Calculated properties

germanium monoselenide in C2/m by r2SCAN+rVV10 → density 4.57 g/cm³, energy above competing phases 80 meV/atom, cohesive energy 3.54 eV/atom, states at Fermi level 0.05 per eV per atom [expt.: GeSe (Pnma): cohesive energy 642 kJ/mol (heats of formation); GeSe (orthorhombic, Pnma): density 5.52 g/cm³]
TaNbGeSi3 in P4mm, (110) surface by GGA-PBEsol → work function 4.08 eV
GeSbSe in C2/m, (100) surface plane by r2SCAN+rVV10 → ionization potential 4.77 eV
Nb4PTe4 in Pbam by r2SCAN+rVV10 → highest plasma frequency 2.36 eV, ratio of the highest to the middle plasma frequency 3.0
NaTlMg6S8 in Fm-3m by r²SCAN → net moment 0.00 μB per atom
D023 MgAg3, spin-orbit: if heavy by r²SCAN → phonon-limited resistivity at 300 K along the best direction in r2SCAN, with any correction for spin-orbit coupling 3.09 μΩ cm, ratio of the highest to the lowest resistivity by direction in r2SCAN, with any correction for spin-orbit coupling 1.74, phonon-limited resistivity at 77 K by Ziman's formula in r2SCAN, with any correction for spin-orbit coupling 0.68 μΩ cm, rise of the phonon-limited resistivity with temperature at 300 K in r2SCAN, with any correction for spin-orbit coupling 0.351 % per K, Drude lifetime of the electrons at 300 K 23.7 fs, plasma energy in r2SCAN 7.57 eV
delafossite copper scandium oxide in R-3m by r2SCAN+U → strongest infrared line 352 cm⁻¹, strength of the strongest infrared line 2117 km/mol per formula unit, strength per volume of all the infrared lines 58.78 km/mol per Å³, share of the strongest infrared line in the strength of all 71 %, highest vibration at Γ, without the longitudinal shift 693 cm⁻¹
BeAlCrSe4 in Imma, (110) surface by r²SCAN (remark: may be polar) → surface energy 0.68 J/m²
RbRaYWO6 in F-43m, temperature: 300 by Boltzmann equation in r2SCAN → mean lattice thermal conductivity at 300 K by the Boltzmann equation in r2SCAN 5.02 W/(m K), lattice thermal conductivity in its worst direction at 300 K by the Boltzmann equation in r2SCAN 5.02 W/(m K), ratio of the best direction's lattice thermal conductivity to the worst's at 300 K by the Boltzmann equation in r2SCAN 1.00, mean width of the phonons, as a share of their frequency, at 300 K by the Boltzmann equation in r2SCAN 1.75 %, share of the lattice thermal conductivity that is tunnelling between modes at 300 K by the Boltzmann equation in r2SCAN 4.31 %
GeSi8As7 in P2/m by r²SCAN → bulk modulus 33 GPa
Sc5As4Te in Immm, (105) surface plane by r²SCAN → surface energy 0.66 J/m²
Sc2Hg2O in Fd-3m, (111) surface by r2SCAN+rVV10 → surface energy 1.01 J/m²
TiTaNb2C2N2 in R-3m by r²SCAN → volume 10.9 Å³ per atom
thallium metaborate in P41 by r²SCAN → change of the mean refractive index with pressure 63.79 10⁻³ per GPa, largest stress-optic coefficient 24.25 per TPa, largest acousto-optic figure of merit for longitudinal sound 155.23 10⁻¹⁵ s³/kg, largest Brillouin figure n⁷p²/ρv 1222 10⁻⁹ m² s/kg
Na3Al3Te2O12 in Ia-3d by r²SCAN → shear modulus 74.3 GPa, Young's modulus 186 GPa
YZnGa in P63mc by revTPSS → net moment 0.00 μB per atom
Er2HfS5 in C2/m, (151) surface by r2SCAN+rVV10 → surface energy 0.65 J/m²
Ge3SiS8 in P-42m by r2SCAN+rVV10 → bulk modulus 35 GPa
Cs3AgAl4O8 in P-1 by r²SCAN → energy of formation -2.56 eV per atom
Ni3PdZn4 in P4/mmm by r²SCAN → density 9.28 g/cm³, energy above competing phases 14 meV/atom, cohesive energy 3.32 eV/atom, states at Fermi level 0.31 per eV per atom
Ni3Pt in P63/mmc by GGA-PBEsol → phonon-limited resistivity at 300 K along the best direction 3.68 μΩ cm, mean spin polarisation of a current that phonons alone scatter 88 %, size of the mean spin polarisation of a current that phonons alone scatter 88 %, largest spin polarisation along any direction of a current that phonons alone scatter 91 %
YMg5Rh in Cmcm by GGA-PBEsol → density 3.47 g/cm³, energy above competing phases -3 meV/atom, states at Fermi level 0.44 per eV per atom
Bi13As2 in P-3m1 by r2SCAN+rVV10 → energy of formation 0.07 eV per atom
ordered WTe0.5S1.5 in Pm by r2SCAN+rVV10 → volume 20.1 Å³ per atom
Y4CoSc3W4O24 in P1 by r2SCAN with spin-orbit coupling → spin splitting at the conduction edge in r2SCAN 0.000 meV, linear coefficient of the conduction edge's spin splitting in r2SCAN 0.08 eV Å, share of Rashba's pattern in the conduction edge's spins in r2SCAN 8 %, share of the conduction edge's spins on one axis in r2SCAN 90 %, overall share of the conduction edge's spins on one axis in r2SCAN 90 %, valley splitting of the valence edge in r2SCAN 0.000 meV
Mg2Ge3O8 in C2/m, temperature: 300 by HSE → lattice thermal conductivity in its best direction at 300 K by the Boltzmann equation in HSE06 24.08 W/(m K), mean lattice thermal conductivity with one isotope of each element at 300 K by the Boltzmann equation in HSE06 19.17 W/(m K), share of the heat-carrying phonons' scattering that is by four-phonon collisions at 300 K by the Boltzmann equation in HSE06 3.0 %, free path beyond which half of the heat is carried at 300 K by the Boltzmann equation in HSE06 84.2 nm, lattice thermal conductivity along a at 300 K by the Boltzmann equation in HSE06 14.34 W/(m K), lattice thermal conductivity along b at 300 K by the Boltzmann equation in HSE06 18.10 W/(m K)
SrNb2O4 in Pbcm by r2SCANh → calculated least direct gap 2.29 eV, calculated band gap with spin-orbit coupling 1.92 eV, density 5.99 g/cm³, energy above competing phases 22 meV/atom
ScTi4N5 in C2/m by r²SCAN → shear modulus 192 GPa, Young's modulus 468 GPa
Cu2CdSiSeS3 in Cm by r2SCAN with independent particles and HSE06's gap, at long wavelengths → long-wave birefringence by independent particles 0.050, long-wave refractive index by independent particles 2.56
SiAsTe in Pnna, temperature: 600, bands: hse06, carriers: electrons, doping: 19 by r2SCAN's bands fitted to HSE06's (with spin-orbit coupling) → band gap of the bands used, in HSE06 with spin-orbit coupling 1.56 eV
TcAlGe in P4/nmm by r²SCAN → shear modulus 148 GPa, Young's modulus 351 GPa
Be3WN4 in P-43m by r²SCAN → shear modulus 119 GPa, Young's modulus 297 GPa